Calculated properties

Formula; Space group; Case; Method; Remark; Result
polar orthorhombic (Pca21) Hf0.5Zr0.5O2 with Ca on 3.12% of the cation sites and compensating vacancies on 1.56% of the O sites; -; (001) film at -3% biaxial strain, one quasi-random Zr16Hf15CaO63 cell; r²SCAN; not checked against measurements; "mean static permittivity (at fixed strain) 21.7; static permittivity normal to the film (at fixed strain) 24.7; mean optical permittivity 4.84; static permittivity along the long axis a (at fixed strain) 18.7; static permittivity along b (at fixed strain) 21.8; static permittivity along the polar axis c (at fixed strain) 24.7"
an isolated pair of neutral Sc and Br atoms; -; lowest electronic state found; scalar-relativistic r2SCAN; -; "highest occupied orbital energy (0.25 Å apart) -4.45 eV; highest occupied orbital energy (0.3 Å apart) -4.08 eV; highest occupied orbital energy (0.35 Å apart) -3.90 eV; highest occupied orbital energy (0.4 Å apart) -4.17 eV; highest occupied orbital energy (0.45 Å apart) -5.30 eV; highest occupied orbital energy (0.5 Å apart) -5.01 eV"
isolated system of one neutral silicon atom and one neutral indium atom; -; lowest electronic state found, head-on collision, by centre-of-mass energy; scalar-relativistic ωB97M-V; not checked against measurements; "distance of closest approach (at 1000 eV) 0.544 Å; distance of closest approach (at 3000 eV) 0.3691 Å"
amorphous In-Ga-Zn oxide (In:Ga:Zn = 2:1:2); -; In atom (bonded to 5 O at 2.10 to 2.32 Å), defect-free, quenched sample 1; r2SCAN with semicore states; "such values missed their lab check, which had only other elements; a learned potential made the glass"; quadrupole coupling C_Q of ¹¹⁵In 215 MHz
the aqueous cleavage of the Si-Ge bond of Si(GeH3)2F-GeH3 (a cluster model of SiGe) by F⁻; -; 3 further explicit waters, etchant at 1 mol/L, associative path; PBE0-D3(BJ)/SMD//B3LYP-D4; this method missed its lab check; "Gibbs energy of the reactant complex relative to the separated reactants (25 °C) 38.0 kJ/mol; Gibbs energy of the first intermediate relative to the separated reactants (adduct, 25 °C) 18.9 kJ/mol; Gibbs energy of the second transition state relative to the separated reactants (Si-Ge breaks, 25 °C) 54.7 kJ/mol; Gibbs energy of the second intermediate relative to the separated reactants (with the bond broken and a new group on the center, 25 °C) 59.5 kJ/mol; Gibbs energy of the third intermediate relative to the separated reactants (with the bond broken and a new group on the center, 25 °C) 59.0 kJ/mol; Gibbs energy of the fourth transition state relative to the separated reactants (H transfer, 25 °C) 62.7 kJ/mol"
wurtzite Al0.83Sc0.17N alloyed with Ga at 16.7% of the cation sites; -; stress-free, one quasi-random Al32Sc8Ga8N48 cell; r2SCAN+rVV10; -; "mean Born effective charge of N (perpendicular to c) -2.66 e; mean Born effective charge of N (along c) -2.81 e"
gaseous ZrCpBr3; -; name: tribromo(cyclopentadienyl)zirconium; ωB97X-D3(BJ); -; largest Br-Zr-Cp angle 114 degrees
MgO; Fm-3m; Mn on Mg's site, neutral, 5 unpaired electrons; r2SCAN + T-matrix; "not checked against measurements; leaves out scattering by the defect's spin or reorientation"; resonant phonon-scattering frequency 5.8 THz
F on S's site beside a vacancy of S across the layer in free-standing monolayer 2H-MoS2; -; -; HSE06; not checked against measurements; binding energy (positive if they attract) (between neutral defects) 0.31 eV
the gas-phase abstraction Al(CH3)3 + CH3 → Al(CH2)(CH3)2 + CH4; -; -; r2SCAN-D4//ωB97X-D3(BJ); the same calculation in ωB97M-V missed its lab check on activation energies; activation enthalpy at 298 K (from separated reactants, doublet path) 30.3 kJ/mol
reaction HF + SiH2(GeH3)2 → SiHF(GeH3)2 + H2 in aqueous solution; -; undissociated molecules at 1 mol/L in pure water, no explicit solvent; DLPNO-CCSD(T)/CBS//B3LYP-D4 plus ωB97M-V/SMD solvation; "checked against only a few measurements; the continuum hydrates HF too weakly"; Gibbs energy of reaction at 25 °C -74.5 kJ/mol
silicon; -; Pt-Sn pair (Pt_Si–Sn_Si), net spin 0 μB at charge +2 and 1 μB at charge +1; r²SCAN; "one charge would lose its carrier to a band; such values missed their lab check"; emission width at 0 K (electron capture at charge +2) 0.05 eV
aqueous cleavage of the Si-H bond of Si(SiH3)(CH3)(OH)-H (a cluster model of silicon with carbon) by HF2⁻; -; 3 further explicit waters, etchant at 1 mol/L, associative path; r2SCAN-D4/SMD//B3LYP-D4; this method missed its lab check; "Gibbs energy barrier at 25 °C (largest rise from the reactants or any minimum reached first) 56.9 kJ/mol; log10 of the Eyring rate per bond in s⁻¹ (25 °C, 1 mol/L of etchant) 2.8"
w-ZnS with a 180° domain wall on (21-30); -; an IDB* with a kink every 2½ cells, whose step moves those kinks, at +4% biaxial strain across the polar axis; HSE06 on r2SCAN+rVV10 geometries; "not checked against measurements; small changes of the gap are unreliable"; "theoretical band gap (of a single domain, on the supercell's k-mesh) 3.01 eV; theoretical band gap (with the walls, on the supercell's k-mesh) 2.99 eV; valence band edge relative to a single domain's 0.02 eV; conduction band edge relative to a single domain's 0.01 eV"
amorphous In-Ga oxide (In:Ga = 3:1); -; In atom (bonded to 5 O at 2.02 to 2.25 Å), defect-free, quenched sample 3; LAK on r2SCAN geometries; "such values missed their lab check, which had only other elements; a learned potential made the glass; the sign means little, as η is near 1"; quadrupole coupling C_Q of ¹¹⁵In -256 MHz
zinc-blende boron phosphide; -; -; RPBE//rev-vdW-DF2; not checked against measurements; harmonic enthalpy of formation at 298 K (from α-boron and black phosphorus) -0.420 eV/atom
dissociation of gaseous CuBr2⁺ into CuBr and Br⁺; -; -; ωB97M-V//ωB97X-D3(BJ); "not checked against measurements; the double hybrid and the other functionals disagree; a ground state's spin is unsure"; dissociation energy at 0 K 3.69 eV
oxygen vacancy in low-density amorphous InGaZnO4 (5.53 g/cm³); -; mean over O sites bonded to 2 Ga + 2 Zn; r²SCAN; "a learned potential made the glass; not checked against measurements"; energy relative to the average O site (charge +2) 0.00 eV
intermediate in the gas-phase exchange of ligands between HfF4 and AlH(CH3)2 to give HfHF3 and Al(CH3)2F; -; singlet, with both the old and the new bonds; ωB97M-V//ωB97X-D3(BJ); not checked against measurements; enthalpy at 298 K relative to the separated reactants -119.9 kJ/mol
β-Si3N4(0001) with surface densities of 6.0 nm⁻² for NH2 and 6.0 nm⁻² for NH; -; band of the scissor of NH2 bonded to Si (2 modes per cell) at the reacting site after the step N-H* + Si(nPr)Cl3 → N-Si(nPr)Cl2* + HCl, 1.5 nm² cell; r2SCAN+rVV10; "not checked against measurements; the product may have lower forms"; infrared intensity (per cell, field normal to the surface) 30 km/mol
V_O near the SiO2/GaN(1-100) interface; -; 4.3 Å into the amorphous SiO2 from interface 2, at a site bonded to 2 Si; TASK; "one site in one model; a metastable level in HSE06; the same calculation in HSE06 missed its lab check"; transition level above valence band of GaN (+1/0) 1.78 eV
gas-phase reaction VMeCl3 → VCl3 + Me; -; -; a collision-limit estimate on ωB97M-V//PBE0-D3(BJ); "not checked against measurements; unsure, as CCSD(T) disagrees"; "log10 of an upper bound on the high-pressure rate constant in s⁻¹ (200 °C) 0.0; log10 of an upper bound on the high-pressure rate constant in s⁻¹ (300 °C) 3.1; log10 of an upper bound on the high-pressure rate constant in s⁻¹ (400 °C) 5.2"
SiMe4 adsorbed on Ge(100)-(2×1), with one H on each dimer atom; -; coverage 0.78 per nm², intact; r2SCAN+rVV10; -; "net Bader charge on the adsorbate -0.02 e; vacuum level shift on adsorption -0.05 eV"
bare ZrN(100) surface; -; "surface Zr atom (bonded to 5 N; 0.1 Å below the surface's top heavy atom; one of 13 alike)"; r2SCAN ΔSCF on r2SCAN+rVV10 geometries; "its lab check passed, but had no case like this; its calibration, in a metal, may not carry over"; core-level Zr 3d5/2 binding energy (from the Fermi level, calibrated to one measured line) 179.89 eV
Si2H6* → SiH3SiH2* + H* on Rh(111) already carrying 4.0 × 10¹⁴ Cl adatoms/cm²; -; 1.01 nm² cell; optB88-vdW//rev-vdW-DF2; "the same calculation in rev-vdW-DF2 missed its lab check on clean surfaces' barriers; it may split as it lands; the saddle is mainly another motion than the bond's breaking"; activation barrier from the adsorbed reactant 0.03 eV
dangling orbital on nitrogen bridging two Si atoms close to where nitrided SiO2 meets the (110) face of silicon; -; 0.3 Å into the amorphous SiO2 from interface 2, total charge 0, reaction: N-H → bare N + H in a nearby bond; HISS; "one path at one site in one model; not checked against measurements"; "forward barrier 3.42 eV; reverse barrier 1.19 eV; reaction energy (final less initial state) 2.23 eV"
InAl7N8; Cm, monoclinic; substitutional Co on the In site (Co_In), an ordered alloy; DD-RSH-CAM; -; "distance from the Co atom to its nearest neighbour, N (charge -1) 2.02 Å; displacement of the Co atom from the lattice site (charge -1) 0.01 Å"
ZB AlN:Ca (Ca on 18.8% of cation sites, compensating V_N on 6.25% of N sites); -; stress-free, one quasi-random Al39Ca9N45 cell; HSE06 on r2SCAN+rVV10 geometries; this method missed its lab check; theoretical band gap (counting any defect levels) 2.21 eV
adsorbed atomic H on Si-terminated TaSi2(10-12); -; -; rev-vdW-DF2; -; "net Bader charge on the adsorbate -0.58 e; work function change on adsorption (one adsorbate per 1.53 nm²) -0.07 eV; highest harmonic wavenumber of the adsorbate 1371 cm-1"
gas-phase reaction AlMe2(NHiPr) → AlHMe2 + HN=CMe2; -; -; transition-state theory on ωB97M(2)//PBE0-D3(BJ); "not checked against measurements; the saddle lies below the separated products"; "log10 of the high-pressure rate constant in s⁻¹ (200 °C) -3.0; log10 of the high-pressure rate constant in s⁻¹ (300 °C) -0.1; log10 of the high-pressure rate constant in s⁻¹ (400 °C) 1.9"
gas-phase dissociation V(O)Me2 → VMe2 + O; -; -; CCSD(T)//ωB97X-D3(BJ); "not checked against measurements; some of this molecule's thresholds have a large triples correction"; bond dissociation energy at 0 K 6.87 eV
gaseous CuH(acac); -; name: (acetylacetonato)hydridocopper; PBE0-D3(BJ)//ωB97X-D3(BJ); "not checked against measurements; the double hybrid and the other functionals disagree"; "vertical electron affinity 1.33 eV; adiabatic electron affinity 1.79 eV; anion vertical detachment energy 2.41 eV"